formula	symmetry	theory	average partial charge on scandium by Bader partitioning [e]	average partial charge on tin by Bader partitioning [e]
ScSn5	Cmmm	r2SCAN	1.42	-0.28